First-principles data

Compound; Symmetry; Functional; Magnetic moment [μB/atom]
Ga4LaRh; Pmma; r2SCAN; 0.00
Ge3O12Sb4; I-43d; r2SCAN; 0.00
Bi2CaO9Ta2; I4/mmm; HSE06; 0.00
IrLuO6Sr3; R-3c; r2SCAN; 0.00